| crystal | symmetry | system | method | remark | E_surf [J m⁻²] |
|---|---|---|---|---|---|
| MgTa4Rh5 | No. 123 | (101) surface, 11.4 Å film | DFT-LDA | doubtful: it includes the strain energy of another functional's geometry | 2.7 |
| HfPdNi | No. 107 | (110) surface, 6.9 Å film | DFT (PBEsol) | - | 1.8 |
| LaTaO4 | No. 88 | (101) surface, 14.6 Å film | SevenNet-l3i5+D3(BJ) (machine-learned potential) | - | 1.1 |
| LiSnBr3 | No. 161 | (11-20) surface, 7.2 Å film | DFT (PBEsol) | - | 0.2 |